DFT results

Within r²SCAN+rVV10, CsBe2SbCl8 [R-3, No. 148] is found to have a splitting of the top two valence bands of 0.16 eV. Within r²SCAN+rVV10, Cs5IBr4 [Immm, No. 71] is found to have a splitting of the top two valence bands of 0.01 eV. CuGaSnSe4 [I-4, No. 82] was studied in r²SCAN+rVV10, where its splitting of the top two valence bands equals 0.00 eV. PbZrO3 [I4/mcm, No. 140] was studied in r2SCAN meta-GGA, where its splitting of the top two valence bands equals 0.83 eV. Within r²SCAN+rVV10, BaAuSbTe3 [P21/m, No. 11] is found to have a splitting of the top two valence bands of 0.39 eV. Within r²SCAN+rVV10, AgPSe3 [C2/m, No. 12] is found to have a splitting of the top two valence bands of 0.00 eV. CaZrF6 [Cmme, No. 67] was studied in r2SCAN meta-GGA, where its splitting of the top two valence bands equals 0.05 eV. Within r2SCAN meta-GGA, BaVO3(IO3) [P1, No. 1] is found to have a splitting of the top two valence bands of 0.29 eV. Within r2SCAN meta-GGA, Rb2BaAs2O6 [C2/m] is found to have a splitting of the top two valence bands of 0.65 eV. Within r²SCAN+rVV10, CsScP2S7 [C2] is found to have a splitting of the top two valence bands of 0.16 eV. RaSrPdF6 [Aea2, No. 41] was studied in r2SCAN meta-GGA, where its splitting of the top two valence bands equals 0.00 eV. Within r²SCAN+rVV10, C8H12Cl2N4Zn [P-1, No. 2] is found to have a splitting of the top two valence bands of 0.04 eV. Within r²SCAN+rVV10, Na4TlCl5 [Immm, No. 71] is found to have a splitting of the top two valence bands of 1.76 eV. Tl3SbBr6 [P42/m, No. 84] was studied in r²SCAN+rVV10, where its splitting of the top two valence bands equals 0.00 eV. FrK2As [Fm-3m, No. 225] was studied in r²SCAN+rVV10, where its splitting of the top two valence bands equals 0.00 eV. CaLaON [Pbcm, No. 57] was studied in r2SCAN meta-GGA, where its splitting of the top two valence bands equals 0.00 eV. Within r2SCAN meta-GGA, YScGeO5 [C2/c, No. 15] is found to have a splitting of the top two valence bands of 0.12 eV. Within r²SCAN+rVV10, KCdScBr6 [P-31c, No. 163] is found to have a splitting of the top two valence bands of 0.00 eV. CeHgV2O8 [I-4m2, No. 119] was studied in r2SCAN meta-GGA, where its splitting of the top two valence bands equals 0.03 eV. Ba2BN2Cl [I4132] was studied in r2SCAN meta-GGA, where its splitting of the top two valence bands equals 0.00 eV. Within r2SCAN meta-GGA, Cs2SrCaF6 [P4/mmm, No. 123] is found to have a splitting of the top two valence bands of 0.00 eV. Within r²SCAN+rVV10, C16H15CdClN2O2S [P-1, No. 2] is found to have a splitting of the top two valence bands of 0.11 eV. C10H16N4Se3 [P21, No. 4] was studied in r²SCAN+rVV10, where its splitting of the top two valence bands equals 0.00 eV. Within r²SCAN+rVV10, TlLaI [P-3m1, No. 164] is found to have a splitting of the top two valence bands of 0.32 eV. CsLaCdSe3 [Cmcm] was studied in r²SCAN+rVV10, where its splitting of the top two valence bands equals 0.00 eV. Within r²SCAN+rVV10, Cd[B(OH)4]2·2H2O [P2/c] is found to have a splitting of the top two valence bands of 0.00 eV. Within r2SCAN meta-GGA, AlVO4 [C2221, No. 20] is found to have a splitting of the top two valence bands of 0.00 eV. RbPbIF2 [Cmcm, No. 63] was studied in r2SCAN meta-GGA, where its splitting of the top two valence bands equals 0.00 eV. C14H12Cl2N2 [P21/c] was studied in r²SCAN+rVV10, where its splitting of the top two valence bands equals 0.00 eV. Within r²SCAN+rVV10, Tl2Ba2S3 [C2/m] is found to have a splitting of the top two valence bands of 0.74 eV. Within r²SCAN+rVV10, In2SiSe3 [P-1] is found to have a splitting of the top two valence bands of 0.66 eV. Within r2SCAN meta-GGA, RbK3As2O5 [Cm, No. 8] is found to have a splitting of the top two valence bands of 0.50 eV.